Simulation summary

Fe₃Ni₅ (No. 25) ((001) biaxial strain, ε = +0.5%) was studied in MEAM (force field), where its average volume per atom equals 11.4 Å³/atom.